[r²SCAN] Ho3TlN (Pm-3m): formation energy per atom = -1.1 eV per atom